Calculated properties

Crystal; Space group; Case; Method; Remark; Result
alpha-Si3N4; P31c; Ga substituting for Si (site 1 of 2), 1 in 12; revPBE; doubtful; "net μ_spin per cell 0.500 μ_B; largest local magnetic moment (spin contribution) 0.055 μ_B"
TiSiC2; P3m1; Al substituting for Si (site 4 of 4), 1 in 12; vdW-DF-C09; doubtful; "net μ_spin per cell 0.003 μ_B; largest local magnetic moment (spin contribution) 0.000 μ_B"
SiO2; C2; Al_Si (site 2 of 3), 1 of 8 replaced; DFT-PBE; -; "net μ_spin per cell 1 μ_B; largest local magnetic moment (spin contribution) 0.118 μ_B"
Mg2SnZn3S3Se3; P31m; Sb_Se, 1 of 9 replaced; hybrid DFT (HSE06); doubtful; net μ_spin per cell 1 μ_B
Ga2ScN3; P63mc; Cd substituting for Ga (site 1 of 2), 25% Cd; r2SCAN+D3(BJ)-ATM; -; "net μ_spin per cell 1 μ_B; largest local magnetic moment (spin contribution) 0.712 μ_B"
epsilon-MoO3; -; P_O (site 2 of 3), 1 of 24 replaced; DFT (LDA); doubtful: the moment doesn't fit the electron count, so bands are partly filled on this k-mesh; "net μ_spin per cell 0.635 μ_B; largest local magnetic moment (spin contribution) 0.039 μ_B"
ZB InAs; -; neutral Va_As, 32-site supercell; DFT-PBEsol; doubtful; "net μ_spin per cell 0.272 μ_B; largest local magnetic moment (spin contribution) 0.011 μ_B"
Al2O3; R-3; neutral Va_Al (site 2 of 3), 40-site supercell; SCAN; -; "net μ_spin per cell 3 μ_B; largest local magnetic moment (spin contribution) 0.299 μ_B"